Relaxed structures from a DFT study of CH2OH adsorbed on Rh(111) precovered with 2.5 Me-amd per nm²

They can include metastable forms and reference structures, such as a clean host or a free molecule. Learned potentials proposed many of the starting structures, and made any amorphous part.

A slab (C17H39N8ORh100), relaxed in rev-vdW-DF2 with the first 50 atoms held:
165
Lattice="13.4753 0 0 -6.7377 11.67 0 0 0 25" pbc="T T F"
Rh 0 1.556 6
Rh 2.695 1.556 6
Rh 5.39 1.556 6
Rh 8.085 1.556 6
Rh 10.78 1.556 6
Rh -1.347 3.89 6
Rh 1.348 3.89 6
Rh 4.043 3.89 6
Rh 6.738 3.89 6
Rh 9.433 3.89 6
Rh -2.695 6.224 6
Rh 0 6.224 6
Rh 2.695 6.224 6
Rh 5.39 6.224 6
Rh 8.085 6.224 6
Rh -4.043 8.558 6
Rh -1.347 8.558 6
Rh 1.348 8.558 6
Rh 4.043 8.558 6
Rh 6.738 8.558 6
Rh -5.39 10.892 6
Rh -2.695 10.892 6
Rh 0 10.892 6
Rh 2.695 10.892 6
Rh 5.39 10.892 6
Rh 1.348 0.778 8.2
Rh 4.043 0.778 8.2
Rh 6.738 0.778 8.2
Rh 9.433 0.778 8.2
Rh 12.128 0.778 8.2
Rh 0 3.112 8.2
Rh 2.695 3.112 8.2
Rh 5.39 3.112 8.2
Rh 8.085 3.112 8.2
Rh 10.78 3.112 8.2
Rh -1.347 5.446 8.2
Rh 1.348 5.446 8.2
Rh 4.043 5.446 8.2
Rh 6.738 5.446 8.2
Rh 9.433 5.446 8.2
Rh -2.695 7.78 8.2
Rh 0 7.78 8.2
Rh 2.695 7.78 8.2
Rh 5.39 7.78 8.2
Rh 8.085 7.78 8.2
Rh -4.043 10.114 8.2
Rh -1.347 10.114 8.2
Rh 1.348 10.114 8.2
Rh 4.043 10.114 8.2
Rh 6.738 10.114 8.2
Rh 0.002 0.003 10.341
Rh 6.742 2.331 10.336
Rh -1.35 7 10.339
Rh 4.046 7.004 10.342
Rh 2.699 0.016 10.377
Rh 10.775 0.017 10.383
Rh -1.349 2.338 10.371
Rh 1.36 2.328 10.367
Rh 4.045 2.332 10.372
Rh 9.446 2.335 10.39
Rh -0.005 4.66 10.376
Rh 2.707 4.663 10.371
Rh 5.379 4.664 10.374
Rh 8.09 4.664 10.351
Rh 10.787 4.653 10.397
Rh 1.347 7.017 10.373
Rh 6.75 7.008 10.401
Rh 9.429 7.002 10.383
Rh -5.383 9.336 10.373
Rh -2.709 9.329 10.377
Rh 0 9.336 10.376
Rh 2.686 9.336 10.377
Rh 5.408 9.331 10.378
Rh -1.337 11.658 10.371
Rh 1.339 11.667 10.373
Rh 0.014 1.543 12.496
Rh 5.407 1.546 12.496
Rh 8.076 1.569 12.512
Rh 1.341 3.907 12.497
Rh 6.72 3.86 12.491
Rh -2.664 6.233 12.501
Rh -0.006 6.233 12.505
Rh 2.692 6.231 12.506
Rh 5.368 6.23 12.51
Rh 8.049 6.186 12.542
Rh -1.359 8.55 12.505
Rh 4.048 8.559 12.507
Rh -5.39 10.912 12.505
Rh -2.695 10.89 12.505
Rh 2.72 10.903 12.507
Rh 5.397 10.902 12.508
Rh 2.697 1.568 12.646
Rh 10.782 1.571 12.643
Rh -1.34 3.883 12.646
Rh 4.033 3.893 12.648
Rh -4.039 8.558 12.641
Rh 0.013 10.89 12.644
Rh 9.392 3.937 12.668
Rh 1.351 8.572 12.655
Rh 6.747 8.572 12.656
C 9.07 4.489 14.635
N 10.904 1.707 14.684
N 2.743 1.757 14.69
N -1.218 3.603 14.677
N 3.99 3.728 14.686
O 8.337 5.739 14.733
N -4.186 8.5 14.714
N 1.253 8.733 14.701
N 6.961 8.661 14.703
N 0.091 10.757 14.689
H 1.353 0.199 14.814
H 9.371 0.299 14.837
H 5.509 0.704 14.797
H 4.85 5.631 14.807
H 8.965 6.504 14.807
H 2.058 6.806 14.818
H 4.89 8.434 14.829
H -0.327 5.483 14.853
H -2.124 8.181 14.852
H 8.433 3.721 15.1
H 10.042 4.586 15.14
C 11.707 2.567 15.319
C 3.444 2.696 15.337
C 0.729 9.782 15.346
C -0.395 4.544 15.429
C 8.122 8.727 15.352
C 6.221 0.172 15.452
C 2.079 0.715 15.466
C 10.172 0.719 15.467
C 4.7 4.747 15.451
C 1.851 7.658 15.487
C -2.936 8.608 15.466
C 5.729 8.728 15.481
H 0.641 4.175 15.569
H -2.662 9.66 15.677
H 6.966 0.916 15.796
H 5.705 4.41 15.769
H 5.516 9.754 15.838
H 4.074 11.543 15.786
H -3.944 11.621 15.83
H 2.812 7.954 15.947
H 1.521 1.123 16.328
H 4.129 5.076 16.339
H 1.172 7.3 16.283
H 5.746 8.038 16.345
H -1.082 11.472 16.327
H 9.699 1.167 16.361
H -0.83 4.788 16.415
H -2.967 8.045 16.417
C 11.999 2.361 16.792
C 3.64 2.59 16.836
C 8.124 9.019 16.837
C 0.866 9.869 16.852
H -0.457 2.684 17.033
H 11.905 1.305 17.067
H 4.639 2.943 17.119
H -4.426 9.518 17.144
H 7.284 9.669 17.109
H 3.536 1.557 17.182
H 1.776 9.367 17.197
H 0.909 10.912 17.185
H 11.306 2.938 17.427
H 2.905 3.205 17.383
H 8.03 8.09 17.425
H 0.01 9.391 17.36

A slab (C17H39N8ORh100), relaxed in rev-vdW-DF2 with the first 50 atoms held:
165
Lattice="13.4753 0 0 -6.7377 11.67 0 0 0 25" pbc="T T F"
Rh 0 1.556 6
Rh 2.695 1.556 6
Rh 5.39 1.556 6
Rh 8.085 1.556 6
Rh 10.78 1.556 6
Rh -1.347 3.89 6
Rh 1.348 3.89 6
Rh 4.043 3.89 6
Rh 6.738 3.89 6
Rh 9.433 3.89 6
Rh -2.695 6.224 6
Rh 0 6.224 6
Rh 2.695 6.224 6
Rh 5.39 6.224 6
Rh 8.085 6.224 6
Rh -4.043 8.558 6
Rh -1.347 8.558 6
Rh 1.348 8.558 6
Rh 4.043 8.558 6
Rh 6.738 8.558 6
Rh -5.39 10.892 6
Rh -2.695 10.892 6
Rh 0 10.892 6
Rh 2.695 10.892 6
Rh 5.39 10.892 6
Rh 1.348 0.778 8.2
Rh 4.043 0.778 8.2
Rh 6.738 0.778 8.2
Rh 9.433 0.778 8.2
Rh 12.128 0.778 8.2
Rh 0 3.112 8.2
Rh 2.695 3.112 8.2
Rh 5.39 3.112 8.2
Rh 8.085 3.112 8.2
Rh 10.78 3.112 8.2
Rh -1.347 5.446 8.2
Rh 1.348 5.446 8.2
Rh 4.043 5.446 8.2
Rh 6.738 5.446 8.2
Rh 9.433 5.446 8.2
Rh -2.695 7.78 8.2
Rh 0 7.78 8.2
Rh 2.695 7.78 8.2
Rh 5.39 7.78 8.2
Rh 8.085 7.78 8.2
Rh -4.043 10.114 8.2
Rh -1.347 10.114 8.2
Rh 1.348 10.114 8.2
Rh 4.043 10.114 8.2
Rh 6.738 10.114 8.2
Rh 12.122 2.334 10.347
Rh 1.35 7.003 10.342
Rh -5.388 9.334 10.343
Rh 8.087 0.004 10.365
Rh 10.795 -0.001 10.371
Rh 1.346 2.346 10.38
Rh 4.047 2.348 10.374
Rh 6.748 2.328 10.357
Rh 9.423 2.344 10.403
Rh 0.015 4.662 10.372
Rh 2.7 4.67 10.374
Rh 5.383 4.66 10.375
Rh 8.085 4.662 10.379
Rh 10.77 4.66 10.38
Rh -1.357 7.011 10.377
Rh 4.046 7.017 10.374
Rh 6.747 6.99 10.366
Rh 9.421 6.992 10.371
Rh -2.696 9.331 10.37
Rh -0.01 9.33 10.375
Rh 2.708 9.334 10.375
Rh 5.391 9.333 10.375
Rh -4.032 11.667 10.375
Rh -1.362 11.663 10.366
Rh 6.727 11.663 10.379
Rh 2.683 1.529 12.504
Rh -0.004 1.555 12.517
Rh 5.392 1.552 12.498
Rh 10.774 1.56 12.511
Rh -1.334 3.888 12.505
Rh 6.727 3.879 12.505
Rh -2.674 6.231 12.508
Rh 0.008 6.23 12.5
Rh 2.694 6.248 12.504
Rh 5.39 6.225 12.497
Rh -4.059 8.551 12.508
Rh 1.349 8.558 12.512
Rh 6.756 8.553 12.498
Rh -5.391 10.88 12.511
Rh 0.013 10.893 12.5
Rh 2.679 10.904 12.507
Rh 4.043 3.885 12.635
Rh 8.094 6.22 12.64
Rh -1.342 8.565 12.643
Rh 4.041 8.568 12.649
Rh -2.694 10.884 12.639
Rh 5.386 10.887 12.649
Rh 8.06 1.528 12.695
Rh 1.368 3.888 12.656
Rh 9.437 3.905 12.666
C 7.756 1.225 14.736
N 1.594 3.947 14.695
N 3.924 3.896 14.679
N 9.471 4.187 14.707
N 8.169 6.122 14.681
N -1.464 8.704 14.682
N 4.093 8.715 14.69
N -2.597 10.742 14.679
N 5.263 10.735 14.685
H 12.906 0.948 14.778
H 3.439 1.037 14.809
H 6.003 4.134 14.761
H -0.453 4.306 14.815
H 2.961 6.954 14.755
H -0.149 7.087 14.817
H 6.726 7.631 14.789
H 6.704 0.896 14.855
H 10.466 2.353 14.87
H 1.781 11.112 14.876
H 7.905 2.198 15.224
O 8.65 0.303 15.34
C 2.764 3.869 15.341
C 8.91 5.224 15.338
C -2.119 9.674 15.328
C 4.67 9.732 15.342
C 5.169 3.881 15.44
C 7.499 7.178 15.433
C 3.525 0.144 15.452
C 12.568 0.156 15.469
C 10.237 3.227 15.499
C 0.371 4.011 15.485
C -0.882 7.611 15.453
C 3.44 7.658 15.458
H 8.194 7.989 15.729
H 11.195 3.648 15.85
H -1.641 6.865 15.758
H -4.237 11.555 15.786
H 5.389 2.887 15.875
H 0.105 3.033 15.929
H 6.717 11.502 16.049
H 4.163 7.073 16.059
H 2.646 8.049 16.121
H 11.827 0.601 16.157
H 5.17 4.636 16.249
H 4.132 0.424 16.333
H 0.433 4.763 16.293
H 6.99 6.788 16.334
H -0.344 7.971 16.349
H 9.673 2.86 16.374
C 9.128 5.384 16.829
C -2.331 9.561 16.823
C 2.765 3.746 16.85
C 4.64 9.784 16.854
H 10.13 5.04 17.116
H 9.028 6.43 17.137
H -2.375 8.512 17.137
H -3.269 10.043 17.123
H 1.895 3.178 17.199
H 3.666 3.235 17.207
H 3.909 10.541 17.186
H 2.729 4.738 17.331
H 4.363 8.825 17.298
H 5.62 10.075 17.254
H 8.399 4.789 17.407
H -1.512 10.045 17.383

A slab (C17H39N8ORh100), relaxed in rev-vdW-DF2 with the first 50 atoms held:
165
Lattice="13.4753 0 0 -6.7377 11.67 0 0 0 25" pbc="T T F"
Rh 0 1.556 6
Rh 2.695 1.556 6
Rh 5.39 1.556 6
Rh 8.085 1.556 6
Rh 10.78 1.556 6
Rh -1.347 3.89 6
Rh 1.348 3.89 6
Rh 4.043 3.89 6
Rh 6.738 3.89 6
Rh 9.433 3.89 6
Rh -2.695 6.224 6
Rh 0 6.224 6
Rh 2.695 6.224 6
Rh 5.39 6.224 6
Rh 8.085 6.224 6
Rh -4.043 8.558 6
Rh -1.347 8.558 6
Rh 1.348 8.558 6
Rh 4.043 8.558 6
Rh 6.738 8.558 6
Rh -5.39 10.892 6
Rh -2.695 10.892 6
Rh 0 10.892 6
Rh 2.695 10.892 6
Rh 5.39 10.892 6
Rh 1.348 0.778 8.2
Rh 4.043 0.778 8.2
Rh 6.738 0.778 8.2
Rh 9.433 0.778 8.2
Rh 12.128 0.778 8.2
Rh 0 3.112 8.2
Rh 2.695 3.112 8.2
Rh 5.39 3.112 8.2
Rh 8.085 3.112 8.2
Rh 10.78 3.112 8.2
Rh -1.347 5.446 8.2
Rh 1.348 5.446 8.2
Rh 4.043 5.446 8.2
Rh 6.738 5.446 8.2
Rh 9.433 5.446 8.2
Rh -2.695 7.78 8.2
Rh 0 7.78 8.2
Rh 2.695 7.78 8.2
Rh 5.39 7.78 8.2
Rh 8.085 7.78 8.2
Rh -4.043 10.114 8.2
Rh -1.347 10.114 8.2
Rh 1.348 10.114 8.2
Rh 4.043 10.114 8.2
Rh 6.738 10.114 8.2
Rh 1.349 2.335 10.339
Rh 8.09 4.669 10.339
Rh 5.388 9.341 10.342
Rh 0.013 -0.001 10.376
Rh 2.698 0.002 10.37
Rh 10.768 0.001 10.376
Rh 4.048 2.35 10.375
Rh 6.751 2.322 10.373
Rh 9.424 2.333 10.373
Rh -1.355 2.352 10.383
Rh -2.68 4.67 10.385
Rh 0.001 4.671 10.369
Rh 2.71 4.662 10.365
Rh 5.393 4.666 10.373
Rh -4.032 7.005 10.358
Rh -1.335 6.987 10.389
Rh 1.344 6.995 10.374
Rh 4.057 6.997 10.368
Rh 6.724 6.996 10.376
Rh -2.692 9.344 10.382
Rh -0.02 9.325 10.376
Rh -5.388 9.351 10.377
Rh 2.688 9.352 10.376
Rh -1.361 11.665 10.375
Rh 1.342 11.666 10.373
Rh 0.005 1.567 12.51
Rh 2.693 1.575 12.503
Rh 5.393 1.559 12.504
Rh 10.804 1.569 12.506
Rh 1.363 3.87 12.492
Rh 6.756 3.883 12.498
Rh 9.426 3.908 12.51
Rh 2.699 6.241 12.493
Rh 8.066 6.207 12.505
Rh -4.092 8.545 12.499
Rh 1.35 8.566 12.508
Rh 4.041 8.566 12.505
Rh 6.721 8.562 12.508
Rh -0.01 10.89 12.506
Rh 5.396 10.896 12.506
Rh 8.095 1.557 12.644
Rh -1.342 3.905 12.643
Rh 4.047 3.897 12.644
Rh 0.039 6.192 12.631
Rh -2.756 6.263 12.634
Rh -1.341 8.546 12.572
Rh -2.702 10.899 12.63
Rh 5.382 6.222 12.656
Rh -5.387 10.9 12.654
Rh 2.699 10.905 12.656
C -2.873 7.079 14.539
N 8.195 1.441 14.689
N -1.201 4.033 14.697
N 4.107 4.048 14.69
N 0.157 5.932 14.715
N 5.326 6.036 14.696
N -5.177 10.912 14.693
N -2.843 10.92 14.67
N 2.608 11.08 14.702
H 2.721 2.486 14.812
H 10.686 2.682 14.841
H 7.428 3.386 14.777
H -0.972 7.279 14.803
H -3.772 7.689 14.756
O -1.733 7.934 14.763
H 6.166 7.944 14.83
H 3.822 9.381 14.815
H -0.773 10.62 14.766
H 6.228 10.67 14.818
H 1.368 7.627 14.891
H -2.84 6.205 15.215
C 8.726 0.405 15.347
C -0.367 4.844 15.333
C 4.803 4.988 15.34
H 2.2 6.123 15.337
C -4.002 10.983 15.332
C 1.232 6.659 15.4
C -1.599 10.93 15.431
C 7.608 2.534 15.455
C 3.478 2.975 15.451
C 11.529 3.032 15.459
C 6.017 7.06 15.472
C 3.248 10.034 15.493
C 7.072 10.918 15.482
H 12.149 2.147 15.696
H 5.387 0.272 15.806
H 4.205 2.196 15.75
H 7.021 6.728 15.803
H 0.121 0.244 15.917
H 6.631 2.257 15.898
H 2.513 9.395 16.018
H 3.953 10.448 16.238
H 8.277 2.891 16.26
H -1.618 10.218 16.273
H 7.092 10.168 16.295
H 2.96 3.345 16.354
H 11.113 3.449 16.394
H 5.434 7.381 16.355
H 0.995 6.863 16.459
C 0.014 4.572 16.773
C 5.012 4.87 16.837
C -3.986 11.137 16.839
C 8.636 0.358 16.859
H 1.102 4.658 16.896
H -0.281 3.567 17.087
H 6.007 5.237 17.118
H 3.633 0.03 17.168
H 7.76 0.906 17.224
H 4.928 3.832 17.174
H 1.825 10.996 17.218
H -4.877 11.665 17.195
H 9.53 0.809 17.323
H -3.956 10.153 17.337
H 4.271 5.469 17.395
H -0.451 5.3 17.459

A slab (C17H39N8ORh100), relaxed in rev-vdW-DF2 with the first 50 atoms held:
165
Lattice="13.4753 0 0 -6.7377 11.67 0 0 0 25" pbc="T T F"
Rh 0 1.556 6
Rh 2.695 1.556 6
Rh 5.39 1.556 6
Rh 8.085 1.556 6
Rh 10.78 1.556 6
Rh -1.347 3.89 6
Rh 1.348 3.89 6
Rh 4.043 3.89 6
Rh 6.738 3.89 6
Rh 9.433 3.89 6
Rh -2.695 6.224 6
Rh 0 6.224 6
Rh 2.695 6.224 6
Rh 5.39 6.224 6
Rh 8.085 6.224 6
Rh -4.043 8.558 6
Rh -1.347 8.558 6
Rh 1.348 8.558 6
Rh 4.043 8.558 6
Rh 6.738 8.558 6
Rh -5.39 10.892 6
Rh -2.695 10.892 6
Rh 0 10.892 6
Rh 2.695 10.892 6
Rh 5.39 10.892 6
Rh 1.348 0.778 8.2
Rh 4.043 0.778 8.2
Rh 6.738 0.778 8.2
Rh 9.433 0.778 8.2
Rh 12.128 0.778 8.2
Rh 0 3.112 8.2
Rh 2.695 3.112 8.2
Rh 5.39 3.112 8.2
Rh 8.085 3.112 8.2
Rh 10.78 3.112 8.2
Rh -1.347 5.446 8.2
Rh 1.348 5.446 8.2
Rh 4.043 5.446 8.2
Rh 6.738 5.446 8.2
Rh 9.433 5.446 8.2
Rh -2.695 7.78 8.2
Rh 0 7.78 8.2
Rh 2.695 7.78 8.2
Rh 5.39 7.78 8.2
Rh 8.085 7.78 8.2
Rh -4.043 10.114 8.2
Rh -1.347 10.114 8.2
Rh 1.348 10.114 8.2
Rh 4.043 10.114 8.2
Rh 6.738 10.114 8.2
Rh 0.004 4.664 10.349
Rh -2.696 9.335 10.341
Rh 2.7 9.337 10.344
Rh 0.002 0.009 10.403
Rh 8.091 0 10.376
Rh -1.34 2.327 10.359
Rh 1.345 2.329 10.357
Rh 4.044 2.34 10.377
Rh 6.756 2.328 10.368
Rh 9.425 2.328 10.379
Rh -2.697 4.678 10.369
Rh 2.684 4.659 10.402
Rh 5.376 4.655 10.37
Rh 8.082 4.683 10.372
Rh -4.043 7.003 10.37
Rh -1.358 6.998 10.377
Rh 1.359 6.994 10.375
Rh 4.034 6.996 10.374
Rh 6.748 6.998 10.371
Rh -5.391 9.349 10.369
Rh 0.004 9.35 10.383
Rh 5.394 9.35 10.376
Rh -4.057 11.665 10.37
Rh -1.333 11.663 10.373
Rh 4.06 11.664 10.371
Rh 2.706 1.54 12.497
Rh 5.374 1.563 12.505
Rh 10.789 1.557 12.507
Rh -1.372 3.892 12.492
Rh 1.307 3.895 12.545
Rh 6.736 3.887 12.503
Rh 9.432 3.868 12.503
Rh -0.008 6.24 12.498
Rh 5.409 6.233 12.499
Rh 6.738 8.534 12.501
Rh -4.028 8.571 12.499
Rh -1.35 8.564 12.513
Rh 1.356 8.56 12.509
Rh 4.048 8.56 12.518
Rh -2.695 10.892 12.504
Rh 2.713 10.873 12.501
Rh 8.086 1.55 12.645
Rh 4.049 3.896 12.643
Rh -2.698 6.223 12.644
Rh 8.099 6.218 12.646
Rh -5.39 10.871 12.638
Rh 5.408 10.891 12.648
Rh 0.011 1.621 12.67
Rh 2.714 6.225 12.652
Rh 0.004 10.899 12.661
C 0.328 2.176 14.638
N 8.014 1.424 14.688
O 1.052 3.433 14.737
N 3.934 4.008 14.715
N 2.851 6.074 14.7
N -2.87 6.158 14.685
N 8.275 6.256 14.687
N -5.566 10.666 14.678
N 5.587 10.851 14.689
N 0.091 11.084 14.704
H 2.026 3.264 14.816
H 8.765 3.375 14.794
H -0.825 5.718 14.791
H 6.203 6.018 14.804
H 1.523 7.679 14.825
H -1.199 9.445 14.829
H -3.494 10.868 14.841
H 3.582 11.413 14.837
H 4.775 2.098 14.857
H 0.896 1.379 15.139
H -0.653 2.349 15.107
C 7.487 0.386 15.347
C 9.444 6.274 15.337
C 6.739 10.616 15.324
C 8.657 2.492 15.447
C 3.514 5.122 15.351
C -4.333 10.458 15.429
C 4.708 3.018 15.464
C -1.638 6.046 15.46
C 7.039 6.314 15.46
C 2.241 7.15 15.474
C -0.555 10.042 15.495
C 4.362 10.962 15.472
H -4.118 9.384 15.596
H 5.744 3.355 15.66
H 9.674 2.212 15.787
H 6.817 7.337 15.824
H 2.986 7.897 15.811
H 3.981 9.977 15.804
H -1.33 7.015 15.9
H 0.176 9.348 15.953
H 8.058 2.802 16.324
H -1.719 5.295 16.267
H 7.052 5.62 16.32
H 1.687 6.766 16.35
H -1.194 10.462 16.295
H 4.227 2.749 16.423
H -4.342 10.981 16.402
H 4.496 11.611 16.358
C 3.77 5.277 16.835
C 9.455 6.42 16.846
C 6.716 10.289 16.804
C 7.638 0.307 16.852
H 4.699 4.777 17.131
H 3.854 6.336 17.108
H 7.532 9.605 17.066
H 5.771 9.811 17.085
H 8.557 0.801 17.184
H -3.11 6.927 17.186
H 8.593 7.001 17.193
H 0.937 10.935 17.19
H 9.416 5.435 17.343
H 6.791 0.793 17.366
H 2.948 4.843 17.43
H 6.83 11.197 17.42
